Within r2SCAN meta-GGA, Ca6SnGeO2 (Pmma) (2 + 2 superlattice) is found to have an E_f of -1.78 eV/atom.
Within SevenNet-0 (machine-learned potential), V3Cr3Au2 (No. 148) (2/2 superlattice) is found to have a VRH shear modulus G of 34.14 GPa, a polycrystalline Young's modulus (Hill) of 96.25 GPa, a Poisson's ratio ν_H in the Hill approximation of 0.410, a polycrystalline longitudinal elastic wave velocity v_l of 4.624 km s⁻¹, a transverse acoustic velocity v_T in polycrystalline form of 1.808 km s⁻¹ and a Debye temperature derived from elastic moduli of 253.3 K.
NaRhSe2 (No. 166) was studied in DFT (PBEsol), where its m_e* equals 0.25 mₑ.
Within HSE06 hybrid DFT, MgCdS2 (I-42d) is found to have a volumetric mass density of 3.472 g/cm3, an average nearest-neighbor distance ⟨d_NN⟩ of 2.474 Å, an a-axis lattice constant of 5.766 Å, a lattice parameter c of 11.56 Å and a mean interatomic distance between cadmium and its 4 nearest neighbouring atoms of 2.551 Å.